According to transition-state theory on ωB97M-V//r2SCAN+rVV10, SiH2Cl2 adsorbed on amorphous Al2O3 surface with an OH density of 7.2 nm⁻² (1.11 nm² supercell, gas pressure 10 Pa) (remark: not checked against measurements; includes a surface proton's move; one patch of a glass that a learned potential made; the slab has a lower form) has a log10(equilibrium coverage) of the molecularly adsorbed species at 250 °C, as a fraction of sites and with reactions neglected of -3.5.

According to transition-state theory on HSE06-D3(BJ)//r2SCAN+rVV10, (cyclopentadienyl)tris(dimethylamido)hafnium adsorbed on a full inhibitor layer of 1,3-dimethylimidazol-2-ylidene (bound by IMe + H* → C5H9N2*; 0.7 per nm²) on amorphous SiO2 with 4.1 OH per nm² (1.45 nm² cell, gas at 10 Pa) (remark: not checked against measurements; one patch of a glass that a learned potential made; the slab has a lower form; with estimated vibrations) has a log10(equilibrium coverage) of the molecularly adsorbed species at 250 °C, as a fraction of sites and with reactions neglected of -10.6.

At the transition-state theory on HSE06-D3(BJ)//r2SCAN+rVV10 level, (cyclopentadienyl)tris(dimethylamido)hafnium adsorbed on a full inhibitor layer of butyltrihydroxysilane (bound by Si(nBu)(OH)3 + NH2* → SiC4H11O3* + NH3; 3.4 per nm²), less one molecule per cell, on a-Si3N4 surface bearing 4.3 NH2 groups and 4.3 NH groups per nm² (1.16 nm² supercell, gas pressure 10 Pa) (remark: not checked against measurements; one patch of a glass that a learned potential made; the reference layer relaxed to a lower form; the slab has a lower form; with estimated vibrations) shows a log10(equilibrium coverage) of the molecularly adsorbed species at 250 °C, as a fraction of sites and with reactions neglected of -4.9.

At the transition-state theory on rev-vdW-DF2//r2SCAN+rVV10 level, tricarbonyl(trimethylenemethane)ruthenium adsorbed on a full inhibitor layer of HCOOH (bound by HCOOH → CHO2* + ½ H2; 5.6 per nm²) on bare TiN(100) slab (1.78 nm² supercell, gas pressure 10 Pa) (remark: not checked against measurements; with estimated vibrations) shows a log10(equilibrium coverage) of the molecularly adsorbed species at 250 °C, as a fraction of sites and with reactions neglected of -10.1.

At the transition-state theory on r2SCAN+rVV10 level, tris(dimethylamino)silane adsorbed on a full inhibitor layer of (dimethylamino)trimethylsilane (bound by SiMe3(NMe2) → SiC5H14N* + ½ H2; 2.0 per nm²), less one molecule per cell, on clean tungsten (110) surface (1.48 nm² supercell, gas pressure 10 Pa) (remark: not checked against measurements; with estimated vibrations) shows a log10(equilibrium coverage) of the molecularly adsorbed species at 250 °C, as a fraction of sites and with reactions neglected of -3.9.

According to transition-state theory on optB88-vdW//r2SCAN+rVV10, tricarbonyl(trimethylenemethane)ruthenium adsorbed on a full inhibitor layer of 1-hexyne (bound by BuCCH → C6H9* + ½ H2; 6.3 per nm²) on bare Ru(0001) (1.57 nm² cell, gas at 10 Pa) (remark: not checked against measurements; with estimated vibrations) has a log10(equilibrium coverage) of the molecularly adsorbed species at 250 °C, as a fraction of sites and with reactions neglected of -9.7.

According to transition-state theory on optB88-vdW//r2SCAN+rVV10, MoCl5 adsorbed on a full inhibitor layer of diethyl disulfide (bound by Et2S2 → 2 C2H5S*; 2.6 per nm²) on clean molybdenum (110) surface (1.54 nm² supercell, gas pressure 10 Pa) (remark: not checked against measurements; the adsorbed precursor is ionized, so this holds only at about one per cell; with estimated vibrations) has a log10(equilibrium coverage) of the molecularly adsorbed species at 400 °C, as a fraction of sites and with reactions neglected of 0.0.

According to transition-state theory on rev-vdW-DF2//r2SCAN+rVV10, pentanenitrile adsorbed on clean copper (111) surface (0.88 nm² supercell, gas pressure 10 Pa) (remark: this method missed its lab check on desorption) has a log10(equilibrium coverage) of the molecularly adsorbed species at 250 °C, as a fraction of sites and with reactions neglected of -6.7.